{"formula": "InAl3P4", "sg": "P-43m", "case": "substitutional sodium on the aluminum site (Na_Al), ordered phase of the alloy, optimal growth conditions for incorporation, chemical potentials of -0.77 eV (Na) and -1.24 eV (Al) relative to their elemental references", "xc": "r2SCAN with HSE06 band edges + a polaron self-interaction correction", "remark": "not checked against measurements", "formation energy with Fermi level at valence band top (charge -1) [eV]": 3.73}
{"formula": "vanadium aluminum carbide", "sg": "P63/mmc", "case": "substitutional silver on the carbon site (Ag_C)", "xc": "r2SCAN", "magnetic moment of Ag [μB]": 0, "relaxation volume [Å³]": 22.1, "shortest Ag-V distance [Å]": 2.28, "shortest Ag-Al distance [Å]": 2.81}
{"formula": "hydroxylated α-Al2O3(1-102), with 4.1 terminal OH and 4.1 bridging OH per nm²", "case": "band of the O-H stretch of OH bonded to Al (one mode per cell) at the reacting site after the step O-H* + HfCl4 → O-HfCl3* + HCl, 1.2 nm² cell", "xc": "PBEsol", "remark": "not checked against measurements; the product may have lower forms", "infrared intensity (per cell, field normal to the surface) [km/mol]": 13}
{"formula": "monoclinic zirconia", "case": "substitutional indium on the zirconium site (In_Zr), charge +1, spin 1, about C1 symmetry, nucleus: In with 6 O at 2.08 to 2.34 Å, part of the defect, 2.21 Å from the atom with the most spin", "xc": "r2SCAN on HSE06 geometries", "remark": "a lower, rearranged state exists; the isotropic part lacks core polarization", "isotropic ¹¹⁵In hyperfine coupling a [MHz]": -103, "axial ¹¹⁵In hyperfine coupling b (A∥ = a + 2b) [MHz]": 1.44}
{"formula": "amorphous 2:1:3 indium-gallium-zinc oxide", "case": "mean spectrum of 56 random O atoms, pristine, broadened by 1 eV, energies aligned to the experimental peak of ZnO", "xc": "r2SCAN with a full core hole", "remark": "such values missed their lab check; a learned potential made the glass", "onset of the O K-edge absorption (where the cross-section reaches 0.25 Mb) [eV]": 531.95, "centroid of the O K-edge absorption (over 528 to 548 eV) [eV]": 538.46, "peak energy of the O K-edge absorption (the only peak) [eV]": 534.4}
{"formula": "cleavage of the Mo–O bond by HF in water for the MoO2(OH)-OMoO2OH cluster model of MoO3", "case": "1 further explicit water, [etchant] = 1 M, path with the metal binding the incoming group first", "xc": "ωB97M-V/SMD//B3LYP-D4", "remark": "this method missed its lab check; no saddle was found, so a constrained structure stands in for it; includes the metal's uptake of water; the metal may hold too few waters; forms with a further bridge, which can be much lower, were left out", "Gibbs energy of the second transition state relative to the separated reactants (Mo-O breaks, 25 °C) [kJ/mol]": 26.9}
{"formula": "zinc blende Al0.75Sc0.25N with C on 2.08% of the anion sites and O on 2.08% of the anion sites", "case": "zero pressure, one Al36Sc12CN46O SQS", "xc": "LDA", "remark": "not checked against measurements", "lattice constant a [Å]": 4.461}
{"formula": "amorphous GaZnO_x (Ga/Zn = 5/1)", "case": "O atom (bonded to 3 Ga at 1.86 to 1.92 Å) (the lower in coupling of 2 such), quenched structure 3, no defects", "xc": "r2SCAN", "remark": "such values missed their lab check; a learned potential made the glass", "quadrupole coupling C_Q of ¹⁷O [MHz]": 4.15, "field-gradient asymmetry η": 0.42}
{"formula": "Zn/Ir(111) (single adatom, B step, triangular microfacet)", "xc": "transition-state theory on RPBE with r2SCAN+rVV10's prefactor", "remark": "the same calculation in r2SCAN+rVV10 missed its lab check on barriers; only a scale, as the barrier is under 3 kT", "rate per path of hopping on the terrace (250 °C) [s⁻¹]": 1.5e+11, "rate per path of hopping on the terrace (400 °C) [s⁻¹]": 2.8e+11}
{"formula": "dititanium nitride", "sg": "P42/mnm", "case": "anti-rutile-type structure, in tension along [100], other stresses relaxed", "xc": "r2SCAN", "true tensile stress (at 30% tensile strain) [GPa]": 30.1, "true tensile stress (at 32.5% tensile strain) [GPa]": 30.0, "true tensile stress (at 35% tensile strain) [GPa]": 29.7, "true tensile stress (at 37.5% tensile strain) [GPa]": 29.4}
{"formula": "tungsten carbide", "sg": "P-6m2", "case": "hafnium diffusion by exchange with a vacancy, substitutional on the W site, paired with V_W", "xc": "RPBE on r2SCAN geometries", "remark": "the same calculation in r2SCAN missed its lab check; may not be converged with the cell's size", "activation energy of diffusion at a fixed vacancy concentration [eV]": 3.21}
{"formula": "gallium arsenide", "sg": "F-43m", "case": "interstitial beryllium at the 90° Shockley partial with an gallium core, Burgers vector 1/6⟨112⟩, line along ⟨110⟩, glide plane (111), core structure: glide set, with the double-period reconstruction, one defect per 16.0 Å of line", "xc": "r2SCAN", "distance from Be to its nearest atom (at the core, charge +2) [Å]": 2.19, "Löwdin charge of Be (at the core, charge +2) [e]": 1.43, "distance of its best site from the core's centre (charge +2) [Å]": 1.3, "excess Voronoi volume of its best site in the clean core (charge +2) [%]": -0.1}
{"formula": "Si(110) covered with hydrogen except at the reacting site", "case": "band of the bend of SiH bonded to three Si (4 modes per cell) beside the reacting site before the step Ge2H6(g) → GeH3* + GeH3* (at two bonded surface atoms (bare Ge and bare Ge)), simulation cell of 1.3 nm²", "xc": "PBEsol", "remark": "not checked against measurements; rough, from few k-points", "infrared intensity (per cell, summed over both in-plane directions) [km/mol]": 1100}
{"formula": "am-HfO2 with a surface F concentration of 6.7 at./nm²", "case": "Cl atom (bonded to Si; one of 3 alike) of intact adsorbed SiCl4, at a coverage of 0.84/nm²", "xc": "r2SCAN ΔSCF on r2SCAN+rVV10 geometries", "remark": "its lab check passed, but had no case like this; one small patch, and a learned potential made the glass; the surface is metastable, as it has a lower form; at best metastable, as a reacted form is lower", "core-level Cl 2p3/2 binding energy (from the vacuum level of the adsorbate-free surface, calibrated to one measured line) [eV]": 206.65}
{"formula": "HCHO adsorbed on the (0001) surface of Ru precovered with 1.9 chd per nm²", "case": "1.59 nm² cell, chd: 1,3-cyclohexadiene", "xc": "rev-vdW-DF2", "net Bader charge on the adsorbate [e]": -0.68, "work function change on adsorption [eV]": 0.18, "highest harmonic wavenumber of the adsorbate [cm-1]": 2924}
{"formula": "bare AlN(10-10)", "case": "ordered monolayer of the thiol C11H24OS (R-SH → RS* + H*, R = 11-hydroxyundecyl, H* on a surface anion), 4.32 molecules per nm², 2 per cell", "xc": "rev-vdW-DF2", "remark": "this kind of calculation missed its lab check; such changes were mostly too negative", "change in work function on coating (the step in the vacuum level, with no band bending) [eV]": -0.38}
{"formula": "iridium oxide", "sg": "P42/mnm", "case": "gallium diffusion by exchange with a vacancy, substitutional on the Ir site, paired with V_Ir", "xc": "r2SCAN", "Bader charge of Ga (in the lowest state) [e]": 2.04, "magnetic moment of Ga (in the lowest state) [μB]": 0, "relaxation volume (in the lowest state) [Å³]": -5.7, "shortest Ga-O distance (in the lowest state) [Å]": 1.96}
{"formula": "β-Si3N4(0001) with a mixed termination of 6.0 OH nm⁻² and 6.0 NH nm⁻²", "case": "etch step (*N)Si(OH)3 + H2O(g) → *NH + Si(OH)4(g) (H2O breaking the last Si-N back bond, with a neighbouring group of the surface as the proton's relay; once the site has reacted with 2 H2O), in-plane cell area of 1.50 nm²", "xc": "HSE06-D3(BJ)//r2SCAN+rVV10 with a CCSD(T) cluster correction", "remark": "not checked against measurements; a better way to the gas may need less; the reference surface relaxed to a lower form; the surface is metastable, as it has a lower form", "desorption energy of the gaseous product [eV]": 1.03}
{"formula": "HfC", "sg": "Fm-3m", "case": "Co migration by the vacancy mechanism, on C's site, paired with a vacancy of C", "xc": "r2SCAN", "Bader charge of Co (at the transition state) [e]": -1.03, "magnetic moment of Co (at the transition state) [μB]": 0, "relaxation volume (at the transition state) [Å³]": 15.3, "shortest Co-C distance (at the transition state) [Å]": 1.86, "shortest Co-Hf distance (at the transition state) [Å]": 2.37}
{"formula": "tantalum nitride", "sg": "P-62m", "case": "carbon interstitial (C_i), another low site, C takes a site of N and pushes that atom out, C next to 5 Ta, host N displaced off the lattice sites, 0.02 Å from the nearest ideal N site, displaced host atom 3.7 Å away", "xc": "r2SCAN", "remark": "rough, from a coarse k-mesh", "relaxation volume [Å³]": 7.6}
{"formula": "amorphous 3:2:1 indium-gallium-zinc oxide", "case": "In atom (bonded to 5 O; 3.25 Å from the defect) at an O vacancy holding one H (charge +1; as H on metal; the missing O was bonded to 3 In; nearest metals In at 2.0 Å, In at 2.5 Å, In at 3.2 Å, In at 3.3 Å and Ga at 3.5 Å)", "xc": "LAK on r2SCAN geometries", "remark": "such values missed their lab check, which had only other elements; a learned potential made the glass", "quadrupole coupling C_Q of ¹¹⁵In [MHz]": 359}
{"formula": "amorphous InGaO_x (In/Ga = 1/5)", "case": "O atom (of a hydroxyl; neighbours Ga at 1.86 Å (which has 4 O), Ga at 1.96 Å (5 O); H at 0.982 Å; 0.98 Å from the defect) at interstitial H (charge +1; as a hydroxyl; nearest metals Ga at 2.3 Å, Ga at 2.4 Å, Ga at 2.5 Å, Ga at 2.8 Å and Ga at 3.4 Å)", "xc": "r2SCAN with half a core hole", "remark": "such values missed their lab check; a learned potential made the glass; includes a lasting rearrangement of the glass", "shift of the onset of the O K-edge absorption (relative to the same atom without the defect) [eV]": 1.29, "shift of the centroid of the O K-edge absorption (relative to the same atom without the defect) [eV]": 1.18}
{"formula": "amorphous Ga-Zn oxide (Ga:Zn = 1:5)", "case": "Zn atom (bonded to 4 O; 3.28 Å from the defect) at interstitial H (charge +1; as a hydroxyl; nearest metals Zn at 2.3 Å, Zn at 2.4 Å, Zn at 2.4 Å, Ga at 2.6 Å and Zn at 3.1 Å)", "xc": "HSE06 on r2SCAN geometries", "remark": "such values missed their lab check; a learned potential made the glass; includes a lasting rearrangement of the glass", "quadrupole coupling C_Q of ⁶⁷Zn [MHz]": -6.1}
{"formula": "gallium nitride", "case": "lithium–iron complex (Li_Ga–Fe_Ga), charge -2, spin 5/2, about Cs symmetry, nucleus: Ga with 4 N at 1.88 to 1.99 Å, 3.14 Å from the atom with the most spin, mean of 2 alike", "xc": "HSE06", "remark": "the isotropic part lacks core polarization", "isotropic ⁶⁹Ga hyperfine coupling a [MHz]": 15.8, "axial ⁶⁹Ga hyperfine coupling b (A∥ = a + 2b) [MHz]": 1.43}
{"formula": "SiHI2 adsorbed on the Si-terminated NbSi2(10-12) surface precovered with 13.7 Si atoms/nm²", "case": "A = 1.53 nm²", "xc": "RPBE//rev-vdW-DF2", "remark": "the same calculation in rev-vdW-DF2 missed its lab check on clean surfaces; the layer has a lower arrangement that the search missed", "formation energy (against HI(g), SiH4(g) and H2(g)) [eV]": -1.41}
{"formula": "α-cristobalite SiO2(101) with 4.9 single silanols per nm²", "case": "band of the antisymmetric Ru-C stretch of C bonded to O and Ru (one mode per cell) at the reacting site before the step O-Ru(C5H5)(CO)2* + H2O → O-Ru(OH)(CO)2* + CpH (earlier: RuCpEt(CO)2 binds at O-H and loses Et as C2H6), 1.6 nm² cell", "xc": "PBEsol", "remark": "not checked against measurements", "infrared intensity (per cell, field normal to the surface) [km/mol]": 0.9}
{"formula": "subsurface interstitial N under the Pt(111) surface", "case": "the most weakly bound atom of an adsorbed layer of 10.6 N atoms/nm² (5 per cell), with the others left on the surface, most stable site 2.15 to 4.3 Å deep", "xc": "RPBE on rescaled rev-vdW-DF2 geometries", "remark": "the same calculation in rev-vdW-DF2 missed its lab check on pure metals; reference state: metastable, as a structure with two adatoms bonded lies lower", "energy relative to N on the surface [eV]": -0.43}
{"formula": "first transition state in the aqueous cleavage of the Sn-O bond of Sn(OH)3-OGa(OH)2(H2O) (a cluster model of an oxide of In, Ga, Zn or Sn, such as IGZO or ITO) by oxalic acid", "case": "3 further explicit waters, etchant at 1 mol/L, a path on which the metal first binds the new group; at this point: Sn-O forms", "xc": "B3LYP-D4/C-PCM", "magnitude of the imaginary frequency [cm-1]": 50}
{"formula": "splitting of surface-bound CH3CH2CH2N(CH3)CH3 into surface-bound CH3CHCH2N(CH3)CH3 and one hydrogen adatom on the nickel/silicon-terminated (010) face of NiSi (b the shortest axis, c the longest)", "xc": "r2SCAN+rVV10//rev-vdW-DF2", "remark": "the same calculation in rev-vdW-DF2 missed its lab check", "activation barrier from the adsorbed reactant [eV]": 0.95, "energy of the transition state relative to the gas-phase reactant [eV]": -0.57}
{"formula": "C2H2 on the Al-precovered (15.6 atoms nm⁻²), Al/Ir-terminated IrAl(110) surface", "case": "A = 1.02 nm²", "xc": "rev-vdW-DF2", "work function change on adsorption [eV]": -0.35, "highest harmonic wavenumber of the adsorbate [cm-1]": 3027}
{"formula": "the aqueous cleavage of the Ge-Ge bond of GeH2(GeH3)-GeH3 (a cluster model of germanium) by OH⁻", "case": "2 further explicit waters, etchant at 1 mol/L, direct path with no adduct", "xc": "ωB97M-V/SMD//B3LYP-D4", "remark": "this method missed its lab check; no saddle was found, so a constrained structure stands in for it", "Gibbs energy of the first transition state relative to the separated reactants (Ge-O forms, Ge-Ge breaks and H transfer, 25 °C) [kJ/mol]": 75.7}
{"formula": "β-Ga2O3", "sg": "C2/m", "case": "Ir on Ga's site, on the Ga site with 6 O neighbours at a mean 2.00 Å, net spin 1 μB at charge +1 and 0 μB at charge 0", "xc": "HSE06", "remark": "the host also self-traps holes; such energies were too low in their lab check", "vertical emission energy if radiative (hole capture at charge 0) [eV]": 1.54, "vertical photoionization energy (hole release from charge +1) [eV]": 3.10}